{"compound": "ordered Sn₀.₃₇₅Si₀.₁₂₅Ge₀.₅", "space_group": "P-43m", "method": "LDA+SOC", "remark": "doubtful: it includes the strain energy of another functional's geometry", "enthalpy of mixing ΔH_mix from the F-43m end members SiGe and SnGe [meV/atom]": 27.71}
{"compound": "NiCoGeSi", "space_group": "P2₁/m", "method": "DFT-PBEsol", "shortest interatomic contact [Å]": 2.277}
{"compound": "Au₂Sr", "space_group": "P6/mmm", "system": "(11-20) face, 12.0 Å thick film", "method": "WC", "work function φ [eV]": 3.40}
{"compound": "Ga", "space_group": "R-3m", "system": "(0001) face, 18.4 Å thick film", "method": "DFT (r2SCAN)", "computed energy gap [eV]": 0.00, "lab value": "bulk Ga (Cmce): band gap 0 eV (a metal, no gap)"}
{"compound": "orthorhombic CaTiO3", "space_group": "Pnma", "system": "(001) surface, 5.3 Å film", "method": "DFT (r2SCAN)", "conduction band minimum below the vacuum level [eV]": 2.84}
{"compound": "parascandolaite (MgKF₃)", "system": "Al-for-Mg substitution (AlMg), substitution level 1/7", "method": "DFT-PBEsol", "computed maximum gap around the Fermi energy [eV]": 6.788, "computed energy of the lowest unoccupied state relative to the highest occupied state [eV]": 0.000}
{"compound": "Co₂Fe", "space_group": "P-3m1", "system": "(0001) face, 6.1 Å thick film", "method": "MEAM (force field)", "surface energy σ [J/m2]": 1.96}
{"compound": "AlPtCo₂", "space_group": "Pmmm", "system": "(1 1 0) face, 8.5 Å thick film", "method": "revPBE", "D(E) averaged from about 0.2 eV below to about 0.2 eV above EF [states/eV per atom]": 1.289, "DOS spin polarization near EF [%]": -66.49, "largest single-site spin moment (m_max) [μB]": 1.539}
{"compound": "ordered Hf₀.₅Zr₀.₅GeO₄", "space_group": "I-4", "method": "SevenNet-0 (machine-learned potential)", "Hill shear modulus [GPa]": 79.62, "Young's modulus (Voigt–Reuss–Hill average) [GPa]": 211.9, "highest Gamma-point phonon wavenumber of the calculated cell [cm⁻¹]": 725.0, "enthalpy of mixing ΔH_mix from the I41/a end members HfGeO₄ and ZrGeO₄ [meV/atom]": 0.339, "isotropic Poisson ratio (VRH)": 0.331, "longitudinal sound speed in the polycrystalline material [km/s]": 6.689}
{"compound": "ordered Hf₀.₅Zr₀.₅O₂", "space_group": "P2₁/m", "system": "(0 1 0) face, 3.6 Å thick film", "method": "DFT-PBE", "conduction band minimum below the vacuum level [eV]": 2.39}
{"compound": "GeSb2S4", "space_group": "R3m", "system": "Cl substituting for S (site 2 of 4), 6.25% Cl", "method": "rev-vdW-DF2", "cell length a [Å]": 3.862, "lattice parameter c [Å]": 38.38, "mean dopant-site bond length (CN = 3) [Å]": 2.872, "relative variation of the volume per atom [%]": 1.743}
{"compound": "ordered Mg₀.₂Cd₀.₈Se", "space_group": "R3m", "method": "DFT-PBE", "E_form [eV atom⁻¹]": -0.75}